amorphous Zr67W28Al5 alloy
functional: r²SCAN
remark: a learned potential made the glass; some cells are partly ordered
electrical resistivity at 300 K from the Kubo-Greenwood formula: 148 uOhm cm

amorphous Zr50Si31Al19
functional: r²SCAN
remark: a learned potential made the glass
electrical resistivity at 300 K from the Kubo-Greenwood formula: 229 uOhm cm

amorphous Zr80B20 alloy (at.%)
functional: r²SCAN
remark: a learned potential made the glass
electrical resistivity at 300 K from the Kubo-Greenwood formula: 169 uOhm cm

amorphous Ni50Pd50
functional: r²SCAN
remark: a learned potential made the glass; some cells are partly ordered
electrical resistivity at 300 K from the Kubo-Greenwood formula: 62.1 uOhm cm

amorphous Zr68Si32 alloy
functional: r²SCAN
remark: a learned potential made the glass
electrical resistivity at 300 K from the Kubo-Greenwood formula: 200 uOhm cm

amorphous W50Ta15Si8B27 alloy
functional: r²SCAN
remark: a learned potential made the glass
electrical resistivity at 300 K from the Kubo-Greenwood formula: 181 uOhm cm

amorphous W67Si33 alloy
functional: r²SCAN
remark: a learned potential made the glass
electrical resistivity at 300 K from the Kubo-Greenwood formula: 184 uOhm cm

amorphous Ta80Ni20 alloy (at.%)
functional: r²SCAN
remark: a learned potential made the glass; some cells are partly ordered
electrical resistivity at 300 K from the Kubo-Greenwood formula: 152 uOhm cm

amorphous Zr63Al22Cu15 alloy
functional: r²SCAN
remark: a learned potential made the glass
electrical resistivity at 300 K from the Kubo-Greenwood formula: 175 uOhm cm

amorphous Zr54Ti24Ni22 alloy
functional: r²SCAN
remark: a learned potential made the glass
electrical resistivity at 300 K from the Kubo-Greenwood formula: 166 uOhm cm

amorphous W76Si24 alloy
functional: r²SCAN
remark: a learned potential made the glass
electrical resistivity at 300 K from the Kubo-Greenwood formula: 164 uOhm cm